Simulation summary

crystal; case; method; remark; result
Si3N4-on-silicon system with (001) substrate orientation; "Si atom (bonded to 1 H at 1.49 Å and 3 Si at 2.32 to 2.33 Å; bonded to the added H; 5.4 Å into the Si from the interface) at a Si vacancy with added 2 H (charge +1; spin moment 1 μB; 3.8 Å into the Si from the interface) in a stack"; PBEsol ΔSCF on HSE06 geometries; "atoms' shifts narrowly missed their lab check; one small model of the interface; the frozen core made Si's shifts 12% too large in test molecules"; "initial-state part of the Si 2p shift (relative to the mean line inside the Si without the defect) -0.18 eV; final-state (screening) part of the Si 2p shift (relative to the mean line inside the Si without the defect) 0.18 eV"
4H-SiC/SiO2 heterostructure formed on the polar faces; "Si atom (bonded to 3 O at 1.62 to 1.64 Å and 1 C at 1.87 Å; 3.2 Å from the defect's centre; 1.2 Å into the amorphous SiO2 from the interface at the C face (000-1) of 4H-SiC) at interstitial H (charge 0; spin moment 1 μB; 0.3 Å into the amorphous SiO2 from the interface at the C face (000-1) of 4H-SiC) in a stack"; PBEsol ΔSCF on HSE06 geometries; "atoms' shifts narrowly missed their lab check; one small model of the interface; the frozen core made Si's shifts 12% too large in test molecules; includes this model's interface dipole"; "initial-state part of the Si 2p shift (relative to the mean line inside the 4H-SiC without the defect) 0.86 eV; final-state (screening) part of the Si 2p shift (relative to the mean line inside the 4H-SiC without the defect) 0.89 eV"
SiO2 on Si(001) (model 2); "Si atom (bonded to 1 O at 1.66 Å and 3 Si at 2.34 to 2.46 Å; 2.9 Å from the defect's centre; 2.0 Å into the Si from the interface) at interstitial H (charge 0; spin moment 1 μB; 0.1 Å into the Si from the interface) in a stack"; PBEsol ΔSCF on HSE06 geometries; "atoms' shifts narrowly missed their lab check; one small model of the interface; the frozen core made Si's shifts 12% too large in test molecules"; "initial-state part of the Si 2p shift (relative to the mean line inside the Si without the defect) 0.92 eV; final-state (screening) part of the Si 2p shift (relative to the mean line inside the Si without the defect) 0.20 eV"
Si4O5N2 on Si(001); "Si atom (bonded to 1 O at 1.65 Å and 3 Si at 2.32 to 2.36 Å; 3.7 Å from the defect's centre; 2.5 Å into the Si from the interface) at an N vacancy (charge 0; spin moment 1 μB; 1.0 Å into the amorphous Si4O5N2 from the interface) in a stack"; PBEsol ΔSCF on HSE06 geometries; "atoms' shifts narrowly missed their lab check; one small model of the interface; atoms move off their sites; the frozen core made Si's shifts 12% too large in test molecules"; "initial-state part of the Si 2p shift (relative to the same atom without the defect) 0.03 eV; final-state (screening) part of the Si 2p shift (relative to the same atom without the defect) -0.11 eV"
elemental silicon-I; B–Pt defect pair (BSi–PtSi), charge +1, atom: Si with 1 Pt at 2.38 Å and 3 Si at 2.38 to 2.39 Å, 2.4 Å from the defect; r²SCAN ΔSCF; "such values missed their lab check; one k-point can split like atoms by about 0.3 eV; the frozen core may make Si's shifts 10 to 20% too large"; initial-state part of the Si 2p shift (relative to the perfect crystal) 0.77 eV
a-HfO2/a-SiO2 stack; "Si atom (bonded to 3 O at 1.65 to 1.74 Å and 1 Ti at 2.61 Å; bonded to the added Ti; 1.3 Å into the amorphous SiO2 from the interface) at Ti on Hf's site (charge -4; spin moment 2 μB; at the interface) in a stack"; PBEsol ΔSCF on HSE06 geometries; "atoms' shifts narrowly missed their lab check; one small model of the interface; includes a wider rearrangement of the stack; atoms move off their sites; the frozen core made Si's shifts 12% too large in test molecules"; "initial-state part of the Si 2p shift (relative to the mean line inside the amorphous SiO2 without the defect) -1.83 eV; final-state (screening) part of the Si 2p shift (relative to the mean line inside the amorphous SiO2 without the defect) -0.73 eV"